{"compound": "the reaction CH3CHCHC(CH3)O* → CH3CCHC(CH3)O* + H* on Al/Ru-terminated RuAl(110)", "method": "r²SCAN+rVV10//rev-vdW-DF2", "remark": "the same calculation in rev-vdW-DF2 missed its lab check; the slab's lower magnetic state isn't used", "activation barrier from the adsorbed reactant [eV]": 0.45, "energy of the transition state relative to the gas-phase reactant [eV]": -2.24}
{"compound": "Mo(NH3)(CO)4* → Mo(CO)4* + NH3* on the Mo/N-terminated β-Mo2N(001) surface", "method": "rev-vdW-DF2", "remark": "this method missed its lab check; only an estimate, as no saddle converged", "activation barrier from the adsorbed reactant [eV]": 0.58}
{"compound": "Al(C2H5)2* dissociation to Al(C2H5)* + C2H5* on NiAl(100)-Al", "method": "rev-vdW-DF2", "remark": "this method missed its lab check", "activation barrier from the adsorbed reactant [eV]": 0.10}
{"compound": "CH3CC* → CH2CC* + H* on θ-CuAl2(101) (Al/Cu-terminated)", "method": "r²SCAN+rVV10//rev-vdW-DF2", "remark": "the same calculation in rev-vdW-DF2 missed its lab check", "activation barrier from the adsorbed reactant [eV]": 1.21}
{"compound": "AlClF2_ads → AlF2_ads + Cl_ads on aluminum-terminated Ni2Al3(10-11)", "method": "r²SCAN+rVV10//rev-vdW-DF2", "remark": "the same calculation in rev-vdW-DF2 missed its lab check", "activation barrier from the adsorbed reactant [eV]": 0.56, "energy of the transition state relative to the gas-phase reactant [eV]": -2.25}
{"compound": "reaction Al(C2H5)3* → Al(C2H5)2* + C2H5* on Al-terminated γ-TiAl(110) precovered with 6.6 I per nm²", "system": "simulation cell of 1.37 nm² in the surface plane", "method": "optB88-vdW//rev-vdW-DF2", "remark": "the same calculation in rev-vdW-DF2 missed its lab check on clean surfaces' barriers; the surface itself rearranges; may include a further rebuilding of the surface; only an estimate, as no saddle converged", "activation barrier from the adsorbed reactant [eV]": 1.48, "energy of the transition state relative to the gas-phase reactant [eV]": 0.55}
{"compound": "elementary step HCOOH* → HCO* + OH* on Mo(321) at an Br precoverage of 6.3 nm⁻²", "system": "simulation cell of 1.11 nm² in the surface plane", "method": "optB88-vdW//rev-vdW-DF2", "remark": "the same calculation in rev-vdW-DF2 missed its lab check on clean surfaces' barriers", "activation barrier from the adsorbed reactant [eV]": 0.22, "reverse activation barrier from the separately adsorbed products [eV]": 1.79, "energy of the transition state less that on the clean surface, both relative to the gas [eV]": 0.89}
{"compound": "cyclo[CH(SiI3)CHCHCHCH](ad) → C5H5(ad) + SiI3(ad) reaction on the Si termination of HfSi(210) (unit cell with b < c < a)", "method": "r²SCAN+rVV10//rev-vdW-DF2", "remark": "the same calculation in rev-vdW-DF2 missed its lab check; it probably has a faster way to split; further bonds break past the saddle", "activation barrier from the adsorbed reactant [eV]": 0.59, "energy of the transition state relative to the gas-phase reactant [eV]": -2.04}
{"compound": "the reaction CH3CH2OH* → CH3CHOH* + H* on Ru(0001) precovered with 1.3 cod per nm²", "system": "1.59 nm² cell, cod: 1,5-cyclooctadiene", "method": "r²SCAN+rVV10//rev-vdW-DF2", "remark": "the same calculation in rev-vdW-DF2 missed its lab check on clean surfaces' barriers", "activation barrier from the adsorbed reactant [eV]": 0.77, "reverse activation barrier from the separately adsorbed products [eV]": 1.02}
{"compound": "the reaction SiIN(C(CH3)(NCH3))(CH3)* → SiN(C(CH3)(NCH3))(CH3)* + I* on Ni/Si-terminated NiSi(010) (axes b < a < c)", "method": "r²SCAN+rVV10//rev-vdW-DF2", "remark": "the same calculation in rev-vdW-DF2 missed its lab check", "activation barrier from the adsorbed reactant [eV]": 0.03}
{"compound": "IrCl3(ads) → IrCl2(ads) + Cl(ads) on Ir(111) at a CH3 precoverage of 7.8 nm⁻²", "system": "simulation cell of 1.03 nm² in the surface plane", "method": "optB88-vdW//rev-vdW-DF2", "remark": "the same calculation in rev-vdW-DF2 missed its lab check on clean surfaces' barriers", "activation barrier from the adsorbed reactant [eV]": 0.50, "energy of the transition state relative to the gas-phase reactant [eV]": -1.44, "energy of the transition state less that on the clean surface, both relative to the gas [eV]": 2.77}
{"compound": "scission of surface-bound SiI3OCH(CH3)2 into surface-bound CH3CH(CH3)O and SiI3 on the Si/Ti termination of Ti5Si3(0001)", "method": "rev-vdW-DF2", "remark": "this method missed its lab check; the program warned about an electronic state; an adsorbate has partly split; it probably has a faster way to split; further bonds break past the saddle", "activation barrier from the adsorbed reactant [eV]": 0.52}
{"compound": "AlI3(ads) → AlI2(ads) + I(ads) over I-precovered (3.3 per nm²) Al/Co-terminated CoAl(110)", "system": "simulation cell of 0.91 nm² in the surface plane", "method": "rev-vdW-DF2", "remark": "this method missed its lab check on clean surfaces' barriers", "activation barrier from the adsorbed reactant [eV]": 0.20, "energy of the transition state relative to the gas-phase reactant [eV]": -2.52, "energy of the transition state less that on the clean surface, both relative to the gas [eV]": 0.91}
{"compound": "reaction Pt(CH3)2(Cp)* → Pt(CH3)(Cp)* + CH3* on Si-terminated PtSi(011) (axes b < a < c)", "method": "optB88-vdW//rev-vdW-DF2", "remark": "the same calculation in rev-vdW-DF2 missed its lab check", "activation barrier from the adsorbed reactant [eV]": 0.51}
{"compound": "CHCHCCHCHCO(a) → CHCHCCHCH(a) + CO(a) on the rhodium (100) surface", "method": "rev-vdW-DF2", "remark": "this method missed its lab check", "activation barrier from the adsorbed reactant [eV]": 0.55}
{"compound": "the reaction cyclo[C(CH3)(NCH3)N(CH3)Si]* → SiC(CH3)(NCH3)2* on Ni(111)", "method": "RPBE//rev-vdW-DF2", "remark": "a bond is so stretched that an adsorbate may be little more than its pieces; probably too high; only an estimate, as no saddle converged; further bonds break past the saddle", "activation barrier from the adsorbed reactant [eV]": 1.29}
{"compound": "reaction Sc(Me-amd)3* → Sc(Me-amd)2* + Me-amd* on Al/Sc-terminated Al3Sc(111) precovered with 10.3 Sc per nm²", "system": "2.03 nm² cell, Me-amd: N,N'-dimethylacetamidinate", "method": "r²SCAN+rVV10//rev-vdW-DF2", "remark": "the same calculation in rev-vdW-DF2 missed its lab check on clean surfaces' barriers; the surface itself rearranges; may include the slab's own magnetism; the program warned about an electronic state", "activation barrier from the adsorbed reactant [eV]": 0.25, "energy of the transition state relative to the gas-phase reactant [eV]": -6.88, "energy of the transition state less that on the clean surface, both relative to the gas [eV]": -4.37}
{"compound": "H loss from adsorbed SiHCl3 to give SiCl3* and H* on the Co/Si termination of CoSi(100) after preadsorption of 8.5 Cl atoms nm⁻²", "system": "simulation cell of 1.17 nm² in the surface plane", "method": "r²SCAN+rVV10//rev-vdW-DF2", "remark": "the same calculation in rev-vdW-DF2 missed its lab check on clean surfaces' barriers; the surface itself rearranges; the layer rearranges into a higher form than its reference, and a lower one may exist; the slab's lower magnetic state isn't used", "activation barrier from the adsorbed reactant [eV]": 1.85}
{"compound": "reaction HfH(NH2)CpCl* → HfH(NH2)Cl* + (Cp)* on Hf/N-terminated HfN(100)", "method": "optB88-vdW//rev-vdW-DF2", "remark": "the same calculation in rev-vdW-DF2 missed its lab check", "activation barrier from the adsorbed reactant [eV]": 1.80}
{"compound": "CH3CH2CH2* → CH3CHCH2* + H* on D0₂₃-ZrAl3(110), Al-terminated", "method": "RPBE//rev-vdW-DF2", "activation barrier from the adsorbed reactant [eV]": 1.18}
{"compound": "HCO_ads → CO_ads + H_ads on silicon-terminated Mo5Si3(110)", "method": "optB88-vdW//rev-vdW-DF2", "remark": "the same calculation in rev-vdW-DF2 missed its lab check", "activation barrier from the adsorbed reactant [eV]": 0.77}
{"compound": "reaction Co(iPr-dad)* → Co(CH3CH(CH3)NCHCNCH(CH3)CH3)* + H* on Co/Si-terminated CoSi2(110)", "system": "iPr-dad: 1,4-diisopropyl-1,4-diazabutadiene", "method": "optB88-vdW//rev-vdW-DF2", "remark": "the same calculation in rev-vdW-DF2 missed its lab check; the barrier may be too low, as DFT didn't follow the whole path; the barrier may be far too high, as the path may not begin at the reactant's lowest pose", "activation barrier from the adsorbed reactant [eV]": 0.88}
{"compound": "dissociation of adsorbed Nb(CH3)3Cl2 into Nb(CH2)(CH3)2Cl2* and H* on Si-terminated NbSi2(10-12) bearing 6.5 CH3 per nm²", "system": "simulation cell of 1.53 nm² in the surface plane", "method": "RPBE//rev-vdW-DF2", "remark": "the surface itself rearranges; the barrier may be far too high, as the path may not begin at the reactant's lowest pose; the saddle has no imaginary mode on a rigid slab; the layer rearranges into a higher form than its reference, and a lower one may exist; may include a further rebuilding of the surface; the reactant is unbound in this method, so this means little", "activation barrier from the adsorbed reactant [eV]": 3.24}
{"compound": "the reaction Cu(acac)2* → Cu(CH3C(O)CHC(CH2)O)(acac)* + H* on Al/Cu-terminated η2-CuAl(001) (axes b < c < a)", "system": "acac: acetylacetonate", "method": "RPBE//rev-vdW-DF2", "remark": "it probably has a faster way to split", "activation barrier from the adsorbed reactant [eV]": 0.86, "energy of the transition state relative to the gas-phase reactant [eV]": -1.43}